Computed values

Q: What does r2SCAN+rVV10 give for MnBiNaSe3 in P21/m?
A: The mean atomic volume is 27.2 Å³ per atom.

Task: estimate the r2SCAN+rVV10 result for BiBa2Te4 in C2/m.
Answer: mean atomic volume 37.1 Å³ per atom

Q: What does r2SCAN+U give for U3O6S2 in Amm2?
A: The mean atomic volume is 17.6 Å³ per atom.

Task: estimate the r²SCAN result for Ru2Ac3LiO9 in P-3m1.
Answer: mean atomic volume 12.6 Å³ per atom

Q: What does r2SCAN+rVV10 give for CeNaKCl6 in P-31c?
A: The mean atomic volume is 30.6 Å³ per atom.

Task: estimate the r²SCAN result for Sn4GaNi3Y2 in P-4m2.
Answer: mean atomic volume 19.7 Å³ per atom

Task: estimate the r²SCAN result for AgPdY3 in P-1.
Answer: mean atomic volume 25.4 Å³ per atom

Task: estimate the r²SCAN result for Mn5Se8 in P-3m1.
Answer: mean atomic volume 21.7 Å³ per atom

Q: What does r2SCAN+rVV10 give for MnLa2Sb4 in P-4m2?
A: The mean atomic volume is 29.1 Å³ per atom.

Q: What does r²SCAN give for AlAu4Cu2Sb in R-3m?
A: The mean atomic volume is 17.2 Å³ per atom.

Q: What does r2SCAN+U give for MnSrRb2F6 in Fm-3m?
A: The mean atomic volume is 17.9 Å³ per atom.

Q: What does r²SCAN give for InAu4Zr in Cmmm?
A: The mean atomic volume is 18.7 Å³ per atom.

Q: What does r²SCAN give for Fe13Ge2 in P-1?
A: The mean atomic volume is 11.9 Å³ per atom.

Q: What does r²SCAN give for Au4YCa in Amm2?
A: The mean atomic volume is 21.4 Å³ per atom.

Task: estimate the r2SCAN+rVV10 result for Th2H2SeS2 in R-3m.
Answer: mean atomic volume 20.5 Å³ per atom

Task: estimate the r²SCAN result for GaSc4GeC2 in P-6m2.
Answer: mean atomic volume 16.9 Å³ per atom